Computed values

| formula | space group | system | functional | remark | result |
|---|---|---|---|---|---|
| AlN (aluminum nitride) | Fm-3m, cubic | +1.5% [001] uniaxial strain, lateral dimensions fixed | WC | - | electron effective mass 0.39 m_e |
| MgVN2 | R-3m, rhombohedral | ferromagnetic (0001) planes stacked antiferromagnetically | HSE06 | doubtful | theoretical band gap 0.8 eV |